V_O in a-InGaZnO4 (cooling rate 3 K/ps), 168-atom sample no. 8, Fermi level at the conduction band minimum, against ½O2 by DFT-HSE06 (remark: a learned potential made the glass; not checked against measurements; corrected for the glass's own relaxation) => lowest formation energy plus long-range migration barrier (charge +2) 3.86 eV